First-principles data

At the TASK level, Si on Ga's site with added H near the interface of Si3N4 on the polar faces of Al0.25Ga0.75N (3.2 Å into the Al0.25Ga0.75N from interface 1, the metal face, (0001), of Al0.25Ga0.75N against Si3N4) (remark: one site in one model; the passivant doesn't stay bonded at the defect; its depth differs with its charge; the same calculation in HSE06 missed its lab check) shows a (+2/+1) charge transition level above the VBM of Al0.25Ga0.75N of 2.33 eV and a (+1/0) charge transition level above the VBM of Al0.25Ga0.75N of 2.25 eV.
According to HISS, N-vacancy defect near the interface between Al2O3 and Al0.25Ga0.75N(0001) (1.5 Å into the Al0.25Ga0.75N from interface 1, the Ga face, (0001), of Al0.25Ga0.75N against Al2O3) (remark: one site in one model; a metastable level in HSE06; the defect moves or rebonds away from this site; includes a wider rearrangement of the stack; an unsure charge correction; the same calculation in HSE06 missed its lab check) has a (+3/+2) charge transition level above the VBM of Al0.25Ga0.75N of 3.59 eV and a (+2/+1) charge transition level above the VBM of Al0.25Ga0.75N of 2.15 eV.
According to DFT-HSE06, Al on Si's site near the interface of SiO2 on the polar faces of Al0.25Ga0.75N (1.7 Å into the amorphous SiO2 from interface 1, the metal face, (0001), of Al0.25Ga0.75N against SiO2, at a site bonded to 4 O) (remark: one site in one model; this method missed its lab check) has a (0/-1) charge transition level above the VBM of Al0.25Ga0.75N of 0.94 eV, a distance below the Al0.25Ga0.75N CBM of the Fermi level at which charge states 0 and -1 have equal formation energy of 2.78 eV, a (0/-1) charge transition level above the VBM of amorphous SiO2 of 1.94 eV and an energy from the 0/-1 transition level up to the amorphous SiO2 CBM of 5.53 eV.